{"formula": "a C dangling bond (backed by three Si) near the interface of nitrided SiO2 on 4H-SiC(11-20)", "case": "0.8 Å into the 4H-SiC from interface 1", "xc": "DFT (r2SCAN)", "remark": "one site in one model; shallow levels aren't counted", "q(E_F = E_VBM), 4H-SiC [e]": 0.00, "stable charge state at the CBM of 4H-SiC [e]": -1}